Calculated properties

| formula | space group | case | functional | remark | work function [eV] |
|---|---|---|---|---|---|
| Cu₃Sn | P6₃/mmc, No. 194 | (0001)-oriented surface, 6.4 Å thin film | GGA-PBEsol | - | 4.6 |
| WMnCo₂P₂ | Pmn2₁, No. 31 | (100)-oriented surface, 7.1 Å thin film | r²SCAN | doubtful | 4.7 |